amorphous In-Ga-Zn oxide (In:Ga:Zn = 10:1:1), O atom (neighbours Ga at 1.92 Å (which has 4 O), In at 2.10 Å (6 O), In at 2.13 Å (5 O); 2.61 Å from the defect) at interstitial H (charge -1; as H on metal; nearest metals Ga at 1.6 Å, In at 2.9 Å, In at 3.1 Å, Zn at 3.2 Å and In at 3.3 Å) by HSE06 on r²SCAN geometries (remark: such values missed their lab check; a learned potential made the glass; the structure isn't a minimum in HSE06; usually not the lowest form at this charge) => quadrupole coupling C_Q of ¹⁷O 5.90 MHz, field-gradient asymmetry η 0.12
amorphous In-Ga mixed oxide with a molar In-to-Ga ratio of 1:5, O atom (bonded to 3 Ga; 3.96 Å from the defect) at an O vacancy (charge 0; the missing O was bonded to 1 In and 2 Ga; nearest metals Ga at 1.3 Å, Ga at 1.4 Å, In at 2.6 Å, Ga at 3.3 Å and In at 3.7 Å) by LAK on r²SCAN geometries (remark: such values missed their lab check; a learned potential made the glass) => quadrupole coupling C_Q of ¹⁷O 5.38 MHz
In substituting for Hf near the a-HfO2/a-InGa3Zn2O8 interface, site in the amorphous HfO2 film, 2.2 Å off interface 2, CN = 6 (O) by TASK (remark: one site in one model; one charge is only metastable; the glass itself may hold the carrier; the same calculation in HSE06 missed its lab check) => transition level above valence band of amorphous InGa3Zn2O8 (0/-1) -0.01 eV
an O vacancy near the interface of nitrided SiO2 on 4H-SiC(11-20), 3.4 Å into the amorphous SiO2 from interface 1, at a site bonded to 2 Si by r2SCAN meta-GGA (remark: one site in one model; one charge is only metastable; the same calculation in HSE06 missed its lab check) => transition level above valence band of 4H-SiC (+2/+1) -0.34 eV, transition level above valence band of 4H-SiC (+2/0) -0.78 eV, transition level above valence band of 4H-SiC (+1/0) -1.23 eV
GaSb, v_{Ga}, spin-polarized, total moment 1 μB at charge state -2 and 0 μB at charge state -3 by DD-r²SCAN (remark: depends on the cell's size; such barriers missed their lab check, and real ones can be far lower) => classical capture barrier from the configuration-coordinate curves (electron capture at charge -2) 0.06 eV, Marcus capture barrier (electron capture at charge -2) 0.14 eV, Marcus capture barrier (hole capture at charge -3) 0.65 eV
α-cristobalite SiO2(101) surface with 4.9 single silanol groups/nm², reaction O-H* + GeCl4 + NH3 → O-GeCl3* + NH3·HCl (first ligand exchange), simulation cell of area 1.63 nm² by HSE06-D3(BJ)//r²SCAN+rVV10 (remark: r2SCAN+rVV10 missed its lab check on barriers) => activation barrier (from the adsorbed state) 0.22 eV, transition-state energy (relative to the separated reactants) -1.07 eV, reverse barrier (from the adsorbed products) 0.71 eV
reaction CH3CH2OH* + F* → CH3CH2O* + HF* on Rh(111) precovered with 9.9 F per nm², A = 1.01 nm² by RPBE//rev-vdW-DF2 (remark: not checked against measurements; an adsorbed state may be short-lived) => reaction energy (each species adsorbed separately) -0.23 eV
Si on Ga's site with added H near the interface of Al2O3 on GaN(0001), 6.1 Å into the GaN from interface 1, the Ga face, (0001), of GaN against Al2O3 by HSE06 hybrid DFT (remark: one site in one model; not checked against measurements) => binding energy (positive if bound) relative to a free H atom (Fermi level at the CBM of GaN) 1.10 eV
Al7InN8 [No. 8], Pt_{Al}, chemically ordered alloy, host site 2a with 4-fold N coordination, d_avg = 1.91 Å, μ_Pt = -1.88 eV and μ_Al = -3.06 eV vs. the elements by r²SCAN with HSE06 band edges (remark: an unsure finite-size correction; not checked against measurements) => formation energy with Fermi level at valence band top (charge -3) 16.30 eV
a single Ga adatom on Si(111), with one H on each top Si atom by r²SCAN+rVV10 (remark: may depend on the cell and k-mesh) => distance to the nearest H atom (at its lowest site) 2.40 Å, height above the clean surface's outermost atom (at its lowest site) 0.50 Å, magnitude of its Hirshfeld spin moment (at its lowest site) 0.04 μB
sphalerite-structure AlN:(In,La) with 16.7 at.% In and 16.7 at.% La relative to all cations, fully relaxed Al32In8La8N48 supercell, one special quasi-random structure by r²SCAN+rVV10 => mean Bader charge of Al 2.48 e, mean Bader charge of La 1.80 e, mean Bader charge of In 1.48 e, mean Bader charge of N -2.20 e
Al2Cu [No. 140], Co randomly substituted for Cu, Cu-site fraction 36%, overall site fraction 11.9/100 by DFT (PBEsol) => density 4.57 g/cm³, volume change from the perfect crystal with as many sites (uncertain by 0.5 points or more) -3.1 %